First-principles data

| crystal | space group | case | functional | remark | ΔE_f [eV per atom] |
|---|---|---|---|---|---|
| hexagonal Mn2Ge | P63/mmc | spin-polarized, FM | BEEF-vdW | - | -0.06 |
| trigonal Sr3Ta2TiO9 | P-3m1 | - | PBEsol | - | -3.10 |
| orthorhombic CsMg2Cd2As3 | Pmmm | - | vdW-DF | doubtful: it includes the strain energy of another functional's geometry | -0.55 |
| hexagonal PtNi7 | P-6m2 | - | PBEsol | - | 0.01 |
| tetragonal HfRh4In2Si | P4/mmm | - | r²SCAN+SOC | doubtful: it includes the strain energy of another functional's geometry | -0.65 |
| tetragonal BaAs2Nb2O9 | I4/mmm | - | vdW-DF | doubtful: it includes the strain energy of another functional's geometry | -2.23 |
| monoclinic C2HgN2O2 | C2/m | - | r²SCAN+D3(BJ) | - | -0.32 |
| TaRh | Pm-3m | - | PBEsol | - | -0.24 |
| orthorhombic Li2Ba2AsBi | Ama2 | - | BEEF-vdW | doubtful: it includes the strain energy of another functional's geometry | -0.91 |
| cubic Ba4Fe | Pm-3m | - | MS-B86bl | - | 0.29 |
| HgAsP | C2 | - | HSE06 | doubtful: it includes the strain energy of another functional's geometry | 0.14 |
| GaCoF6 | R-3 | - | r²SCAN+rVV10 | - | -2.52 |
| monoclinic IrCo2Cu2Al5 | C2/m | - | TM | doubtful: it includes the strain energy of another functional's geometry | -0.37 |
| InNbCl5 | Imma | - | PET-MAD-S 1.6 (machine-learned potential) | - | -1.29 |
| orthorhombic HgZn4S3Se2 | Imm2 | - | MS-PBEl | doubtful: it includes the strain energy of another functional's geometry | -0.56 |
| monoclinic CsKO2 | C2/c | - | SevenNet-l3i5 (machine-learned potential) | - | -1.02 |
| orthorhombic CaAu4P2 | Cmmm | - | PBEsol | - | -0.36 |
| tetragonal Hf2MnPt9 | P4/mmm | - | rSCAN | doubtful: it includes the strain energy of another functional's geometry | -0.96 |
| Li2MgZnN2 | R3m | - | PBEsol | - | -0.52 |
| monoclinic RhCu2Al4 | C2/m | - | HSE06 | - | -0.34 |
| tetragonal HfTi4W5 | P4/mmm | - | SevenNet-0 (machine-learned potential) | - | -0.17 |
| MnFeCoNi9 | P4mm | - | PBEsol | - | -0.05 |
| SrTeSe2 | P4mm | - | RPA@r²SCAN | doubtful: it includes the strain energy of another functional's geometry | -1.05 |
| trigonal Ta3Pt3Cu4 | P3m1 | - | MACE-MPA-0 (machine-learned potential) | - | -0.01 |
| rhombohedral SrNiAgSi | R3m | - | rSCAN | doubtful: it includes the strain energy of another functional's geometry | -0.27 |
| orthorhombic PbAg2GeO4 | I222 | - | HSE06 | doubtful: it includes the strain energy of another functional's geometry | -0.93 |
| MgCoCu2B | P4/mmm | - | BEEF-vdW | - | 0.04 |
| rhombohedral SeS2 | R-3m | - | r²SCAN+D3(BJ) | - | 0.26 |
| monoclinic Ta2Co2SiGe | Pm | - | r2SCAN | - | -0.03 |
| orthorhombic CdCu2O3 | Pmmn | - | r2SCAN | - | -0.88 |
| monoclinic C10H6Tl2F4N4 | C2/m | - | rVV10 | - | -0.13 |
| monoclinic Ag5SbTe4 | C2/m | - | SOGGA | - | 0.03 |